With r²SCAN, we obtain for a (001)-oriented Sr₂IrN₂ surface (I4/mmm) (18.6 Å thick film) a work function of 1.47 eV.
With PBEsol, we obtain for the point defect Ge_Ga in Ga₂S₃ (I4₁md) (Ge doping level: 6.25%) a net spin moment of the cell of 1 μB and a largest spin moment on one atom of 0.176 μB.
Calculations on a (010) film of Sc6SiSe5 (about 12 Å thick ({110} on the underlying cubic axes)) with HSE06 yield a calculated band gap of 0.00 eV.
Calculations on YSO (Cmce) with HSE06 yield a calculated widest gap near the Fermi level of 2.243 eV and a calculated gap between filled and empty levels of 2.243 eV.
Calculations on MnCo₅ (Amm2) with r²SCAN yield a density of states within about 0.4 eV of the Fermi level of 1.023 states/eV per atom, a spin polarisation near the Fermi level of -56.32 % and a largest spin moment on one atom of 3.090 μB.
With r²SCAN+rVV10, we obtain for a (010)-oriented Mo₂AsS₂ surface (P2₁/m) (9.5 Å thick film) a density of states within about 0.2 eV of the Fermi level of 0.339 states/eV per atom.
Calculations on a sheet of 14H-PbI2 (P3m1) (4 layers) with HSE06 yield an ionization energy of 6.70 eV.
With DSH, we obtain for SrGe₂O₅ (P1̄) a calculated band gap of 5.73 eV.
Calculations on the point defect Y_Pr in PrRu₂P₂ (I4/mmm) (1 in every 5 substituted) with N12 yield a density of states within about 0.4 eV of the Fermi level of 0.836 states/eV per atom, a spin polarisation near the Fermi level of 49.40 %, a net spin moment of the cell of 8.796 μB and a largest spin moment on one atom of 2.041 μB.
With HSE06, we obtain for a (100)-oriented PdAu₄Ag₃ surface (I4/mmm) (4.0 Å thick film) a calculated band gap of 0.00 eV.
Calculations on a (010)-oriented V₂CuGa surface (P2₁/m) (6.2 Å thick film) with PBEsol yield a surface energy of 2.19 J/m2.
With PBEsol, we obtain for the point defect Te_S in a sheet of InBiS (1 in every 12 substituted) a substitution energy of 0.47 eV.